## MoRu3Cu2 (P4/mmm), using the MoPt3Cu2 cell parameters
mBEEF results
DOS within ~0.2 eV of E_F: 1.357 states/eV per atom

## YLuAl2O6 (R-3)
r²SCAN results
low-frequency dielectric constant: 14.7